Calculated properties

Cs2PbCo3F12 (space group #2) | r2SCAN+U shifted to the HSE06 gap | n∞ 1.68 | electronic contribution to the dielectric constant 2.81 | index of refraction at 589 nm 1.72 | Δn(λ → ∞) 0.088 | birefringence (λ = 589 nm) 0.240 | energy at which direct absorption first reaches 1 per micrometre 1.47 eV
CrCoIrAl (space group #216) | r²SCAN | volume per atom 12.7 Å^3/atom
YCo2P2 (space group P-3m1) | r²SCAN | volume per atom 15.2 Å^3/atom
Ca7As3N2 (space group #65) | r2SCAN+rVV10 | shortest Ca–N bond length 2.30 angstrom | shortest Ca–As bond length 3.09 angstrom
SrCdOS (space group #186) | r²SCAN | ΔE(VB1–VB2) 0.00 eV
Y2PdAg (space group #11) | r²SCAN | Vzz(Pd) -7.05 ×10²¹ V/m² | asymmetry parameter of the electric field gradient at Pd 0.19 | Pd quadrupolar coupling constant CQ (absolute value) 112 MHz | Pd NQR frequency ν_NQR (highest line) 33.5 MHz | Vzz(Ag) -7.44 ×10²¹ V/m² | asymmetry parameter of the electric field gradient at Ag 0.46
Cs3TlNp2Se6 (space group C2/m) | r2SCAN+rVV10 | volume per atom 34.3 Å^3/atom
Rb4P2Se9 (space group #15) | r2SCAN+rVV10 | Vzz(P) 3.56 ×10²¹ V/m² | asymmetry parameter of the electric field gradient at P 0.41